DFT results

[r²SCAN] Na4Ti5O12 [P-3]: ΔEf = -2.98 eV/atom
[r²SCAN] Zn2Sn2As3P [C2, No. 5]: bulk elastic modulus = 65 GPa
[AFQMC on cohesion (with the RPA's size correction)] stannite-type CuZn2InS4: E_coh (AFQMC) = 3.48 eV/atom, correlation share of E_coh = 41 %
[r²SCAN+U] Ba2NiUO6 [Fm-3m], (110) surface: surface energy = 0.97 J m-2